{"compound": "tetragonal ordered Mg₀.₂₅Cd₀.₇₅Se", "space_group": "P4̄2m", "system": "on the lattice of MnCd3Se4", "method": "MACE-MPA-0 (machine-learned potential)", "ω_max(Γ) of the simulation cell [1/cm]": 277.6}